According to LDA, orthorhombic antipolar ZrO2 (space group No. 61, Pbca) containing yttrium on 12.5% of its cation sites and charge-balancing oxygen vacancies on 3.12% of its O sites (stress-free, one quasi-random Zr28Y4O62 cell) (remark: not checked against measurements; a more distorted form of the stress-free polar phase is lower) has an energy difference from the polar Pca2_1 phase, E − E(Pca2_1) of -20.7 meV per formula unit.
At the LDA level, orthorhombic antipolar HfO2 (space group No. 61, Pbca) containing aluminum on 12.5% of its cation sites and charge-balancing oxygen vacancies on 3.12% of its O sites (stress-free, one quasi-random Hf28Al4O62 cell) (remark: not checked against measurements; a more distorted form of the stress-free polar phase is lower) shows an energy difference from the polar Pca2_1 phase, E − E(Pca2_1) of -8.9 meV per formula unit.
At the r2SCAN level, Sb-doped Pbcn Hf0.5Zr0.5O2 (12.5 cat.% Sb) with compensating O vacancies on 3.12% of O sites (stress-free, one quasi-random Hf14Zr14Sb4O62 cell) (remark: not checked against measurements) shows an energy difference from the polar Pca2_1 phase, E − E(Pca2_1) of 30.9 meV per formula unit.
According to LDA, antipolar orthorhombic (Pbca) HfO2 with Al on 12.5% of the cation sites and compensating vacancies on 3.12% of the O sites, with the dopants filling adjacent cation planes in turn, normal to the polar phase's c axis (stress-free, Hf28Al4O62 cell) (remark: not checked against measurements) has an energy difference from the polar Pca2_1 phase, E − E(Pca2_1) of 8.1 meV per formula unit.
At the PBEsol level, tetragonal (P42/nmc) ZrO2 with Y on 12.5% of the cation sites, Si on 6.25% of the cation sites and compensating vacancies on 3.12% of the O sites (stress-free, one quasi-random Zr26Y4Si2O62 cell) (remark: the same calculation in r2SCAN+rVV10 missed its lab check) shows an energy difference from the polar Pca2_1 phase, E − E(Pca2_1) of -70.2 meV per formula unit.
According to HSE06 on r2SCAN+rVV10 geometries, antipolar orthorhombic ZrO2 (Pbca) with 6.25 cat.% Y, 6.25 cat.% Ga and charge-compensating oxygen vacancies (3.12% of O sites) (stress-free, one quasi-random Zr28Y2Ga2O62 cell) (remark: not checked against measurements) has an energy difference from the polar Pca2_1 phase, E − E(Pca2_1) of 10.3 meV per formula unit.
At the PBEsol level, orthorhombic antipolar Hf0.5Zr0.5O2 (space group No. 61, Pbca) containing samarium on 18.8% of its cation sites and charge-balancing oxygen vacancies on 4.69% of its O sites (stress-free, one quasi-random Hf13Zr13Sm6O61 cell) (remark: not checked against measurements; the polar phase is strongly distorted; a more distorted form of the stress-free polar phase is lower; the antipolar phase is strongly distorted) shows an energy difference from the polar Pca2_1 phase, E − E(Pca2_1) of -19.6 meV per formula unit.
According to HSE06 on r2SCAN+rVV10 geometries, vacancy-compensated Ca-doped Hf0.5Zr0.5O2 (monoclinic, P21/c) with 6.25% Ca on cation sites and 3.12% vacancies on O sites (stress-free, one quasi-random Hf15Zr15Ca2O62 cell) (remark: not checked against measurements) has an energy difference from the polar Pca2_1 phase, E − E(Pca2_1) of -53.0 meV per formula unit.